[MACE-MPA-0 (machine-learned potential)] MgZnO2 (space group #156), neutral Mg-site vacancy (V(Mg)) (site 2 of 3), vs. pure elements, 36 atoms/cell: formation energy = 6.9 eV
[r²SCAN+D3(BJ)-ATM] MoW3S8 (space group #44), neutral W-site vacancy (V(W)) (site 2 of 2), vs. pure elements, 24 atoms/cell (remark: doubtful: it includes the strain energy of another functional's geometry): formation energy = 6.3 eV
[GGA-PBEsol] Hf3ZrO8 (space group #121), neutral O-site vacancy (V(O)) (next to 2 Hf), vs. pure elements, 24 atoms/cell: formation energy = 6.2 eV
[rev-vdW-DF2] GaBNSb (space group R3m), neutral B vacancy, 28-atom cell, from the pure elements: formation energy = -0.3 eV
[MACE-MPA-0 (machine-learned potential)] LiNaAg2O2 (space group #15), neutral Ag on the Na site (Ag(Na)), vs. pure elements, 24 atoms/cell: formation energy = 1.6 eV
[PET-OMat-S (machine-learned potential)] BaNiSe2 (space group #166), neutral Ni-site vacancy (V(Ni)), vs. pure elements, 32 atoms/cell: formation energy = 0.6 eV
[GGA-PBEsol] D019 WCo3 (space group P63/mmc), neutral W vacancy, 24-atom cell, W-rich: formation energy = 3.9 eV
[GGA-PBE] FeSi-type RuSi, neutral H interstitial defect (H(i)), 32-atom simulation cell, Si-rich chemical potentials (remark: doubtful: it includes the strain energy of another functional's geometry): formation energy = 0.9 eV
[r²SCAN] cubic WO3, neutral H interstitial defect (H(i)), 32-atom simulation cell, W-rich chemical potentials (remark: doubtful): formation energy = 2.3 eV
[SevenNet-0 (machine-learned potential)] SnPtS2Se2 (space group #6), neutral Pt on the Se site (Pt(Se)) (next to 2 Pt and 1 Sn), vs. pure elements, 24 atoms/cell (remark: doubtful: it includes the strain energy of another functional's geometry): formation energy = 1.7 eV
[GGA-PBEsol] YLu2F9 (space group #164), neutral Lu-site vacancy (V(Lu)), vs. pure elements, 36 atoms/cell (remark: doubtful): formation energy = 18.3 eV
[GGA-PBE] MoB4 (space group Immm), neutral B vacancy, 25-atom cell, B-rich: formation energy = 2.6 eV
[GGA-PBE] HfZrO4 (space group #7), neutral O-site vacancy (V(O)) (site 2 of 4), vs. pure elements, 24 atoms/cell: formation energy = 6.3 eV
[PBE+D3] Ba2CuO2Cl (space group #166), neutral O self-interstitial (O(i)), vs. pure elements, 24 atoms/cell (remark: doubtful: it includes the strain energy of another functional's geometry): formation energy = -0.7 eV
[PBE+D3] GeSi2N4 (space group #11), neutral H interstitial defect (H(i)), vs. pure elements, 28 atoms/cell (remark: doubtful: it includes the strain energy of another functional's geometry): formation energy = 2.6 eV
[MACE-MPA-0 (machine-learned potential)] CdScInO4 (space group #160), neutral Sc self-interstitial (Sc(i)), vs. pure elements, 28 atoms/cell: formation energy = -2.2 eV
[PET-OMat-S (machine-learned potential)] wurtzite MgSe, neutral Mg self-interstitial (Mg(i)), 36-atom simulation cell, Mg-rich chemical potentials: formation energy = 2.4 eV
[SevenNet-l3i5 (machine-learned potential)] Ti2Mo2C3 (space group R3m), neutral Ti vacancy (site 2 of 2), 28-atom cell, from the pure elements: formation energy = 3.6 eV
[revPBE] TiSiC2 (space group #160), neutral Ti self-interstitial (Ti(i)), vs. pure elements, 28 atoms/cell (remark: doubtful: it includes the strain energy of another functional's geometry): formation energy = 1.9 eV
[revTPSS] CdZnAl4O8 (space group #216), neutral Al-site vacancy (V(Al)), vs. pure elements, 28 atoms/cell (remark: doubtful: it includes the strain energy of another functional's geometry): formation energy = 11.4 eV
[GGA-PBE] Sc3Zn2InO8 (space group #8), neutral Sc-site vacancy (V(Sc)) (site 1 of 3), vs. pure elements, 28 atoms/cell (remark: doubtful: it includes the strain energy of another functional's geometry): formation energy = 12.1 eV
[GGA-PBEsol] Ti2WMoAl12 (space group I4/mmm), neutral W-on-Al antisite (next to 8 Al, 2 Mo and 2 W), 32-atom cell, from the pure elements: formation energy = 1.4 eV
[PBE+D3(BJ)] Ga4Te3Se (space group #156), neutral Se on the Ga site (Se(Ga)) (site 4 of 4), +2.25% biaxial (0001) strain, 32-atom supercell, elemental reference states: formation energy = 1.5 eV
[revPBE+D3(BJ)] Cu2O (space group #224), neutral O self-interstitial (O(i)), 24-atom simulation cell, Cu-rich chemical potentials (remark: doubtful: it includes the strain energy of another functional's geometry): formation energy = 0.4 eV